First-principles data

Te8S (C2) (temperature: 300) was studied in r2SCAN+rVV10, where its lattice thermal conductivity along the most conductive direction at room temperature (BTE, r2SCAN) equals 1.53 W/m-K, its r2SCAN-BTE orientationally averaged lattice thermal conductivity at room temperature in the isotopically pure limit equals 1.03 W/m-K, its fractional four-phonon contribution to the inverse lifetime of heat-carrying phonons at room temperature from Boltzmann transport theory at the r2SCAN level equals 10.2 %, its thermal-conductivity-weighted median phonon mean free path at room temperature from r2SCAN BTE calculations equals 17.8 nm, its r2SCAN-BTE κl ∥ a at room temperature equals 0.91 W/m-K and its b-axis lattice thermal conductivity at room temperature from the Boltzmann transport equation with r2SCAN equals 0.84 W/m-K. Within r²SCAN, ZnGa2SnN4 (I-4) (temperature: 300) is found to have a lattice thermal conductivity along the most conductive direction at room temperature (BTE, r2SCAN) of 63.94 W/m-K, a r2SCAN-BTE orientationally averaged lattice thermal conductivity at room temperature in the isotopically pure limit of 70.90 W/m-K, a fractional four-phonon contribution to the inverse lifetime of heat-carrying phonons at room temperature from Boltzmann transport theory at the r2SCAN level of 3.7 %, a thermal-conductivity-weighted median phonon mean free path at room temperature from r2SCAN BTE calculations of 309.0 nm, a r2SCAN-BTE κl ∥ a at room temperature of 62.88 W/m-K and a b-axis lattice thermal conductivity at room temperature from the Boltzmann transport equation with r2SCAN of 62.88 W/m-K. Within r²SCAN, GaSi4C4N (R3m, no. 160) (temperature: 300) is found to have a lattice thermal conductivity along the most conductive direction at room temperature (BTE, r2SCAN) of 216.39 W/m-K, a r2SCAN-BTE orientationally averaged lattice thermal conductivity at room temperature in the isotopically pure limit of 187.43 W/m-K, a fractional four-phonon contribution to the inverse lifetime of heat-carrying phonons at room temperature from Boltzmann transport theory at the r2SCAN level of 1.6 %, a thermal-conductivity-weighted median phonon mean free path at room temperature from r2SCAN BTE calculations of 264.1 nm, a r2SCAN-BTE κl ∥ a at room temperature of 216.39 W/m-K and a b-axis lattice thermal conductivity at room temperature from the Boltzmann transport equation with r2SCAN of 216.39 W/m-K. ordered Ga0.25Al0.75As (I-42m, no. 121) was studied in r²SCAN, where its lattice thermal conductivity along the most conductive direction at room temperature (BTE, r2SCAN) equals 47.85 W/m-K.